First-principles data

Calculations on tetragonal H$_{2}$O (#102) (+1.2% uniaxial strain along [001]) with r2SCAN+D3(BJ) (remark: doubtful) yield a lattice parameter along the a axis of 3.334 Å.